DFT results

crystal; symmetry; functional; result
Y2NiAg; Amm2; r²SCAN; "lightness (L*) 81; color coordinate a* -2; CIE 1976 b* coordinate 6; C* value in CIELAB color space 7"
AgCu₂TeSe₄; I-42m, No. 121; r2SCAN+rVV10; "minimum copper–selenium bond distance d_min 2.38 Å; minimum silver–selenium bond distance d_min 2.62 Å; minimum tellurium–selenium bond distance d_min 2.69 Å"
CsZnAsTe₃; P2₁/m, No. 11; r2SCAN+rVV10; enthalpy of formation -0.5 eV/atom
CoFeF₄; P2₁/c, No. 14; r2SCAN+U; "highest spin moment in any atom-centred sphere 3.45 μ_B; avg. spin splitting (VBM − 1 eV to VBM) 0.006 eV; average spin splitting in the lowest 1 eV of unoccupied states 0.006 eV; energy of the lowest competing magnetic order relative to the lowest altermagnetic order 3.4 meV per magnetic atom"